crystal  case  theory  remark  result
O-covered W(110) (0.50 ML, threefold sites, 2×1)  Cl atom (in ClMoO2; bonded to Mo) of the adsorbed product of the step MoO2Cl2 → MoO2Cl* + Cl*, coverage = 0.88/nm2  r²SCAN+rVV10  the product may have lower forms  chlorine–molybdenum bond length 2.28 angstrom; height above the topmost non-hydrogen atom of the adsorbate-free surface 3.0 angstrom
bare monoclinic HfO2(-111)  Cl atom (bonded to Mo; 2.4 Å above the adsorbate-free surface's top heavy atom) of intact adsorbed MoOCl4, coverage 0.76 per nm²  r²SCAN+rVV10  -  chlorine–molybdenum bond length 2.28 angstrom
bare Si(100), with buckled dimers (p(2×2))  Cl atom (in Cl3Mo; bonded to Mo, and to Si of the surface; one of 2 alike) of reacted MoCl5 (split into Cl3Mo (on Si) and 2 × Cl (on Si)), coverage 0.85 per nm²  r²SCAN+rVV10  other products may be lower  chlorine–molybdenum bond length 2.51 angstrom; d(Cl–Si_surf) 2.25 angstrom; height above the topmost non-hydrogen atom of the adsorbate-free surface 1.5 angstrom
clean Pt(111)  Cl atom (in Cl3MoO; bonded to Mo, and to Pt of the surface; one of 2 alike) of the adsorbed product of the step MoOCl4 → MoOCl3* + Cl*, coverage = 0.94/nm2  r²SCAN+rVV10  the program warned about the relaxation's electronic state; the product may have lower forms  chlorine–molybdenum bond length 2.44 angstrom; d(Cl–Pt_surf) 2.41 angstrom; height above the topmost non-hydrogen atom of the adsorbate-free surface 2.5 angstrom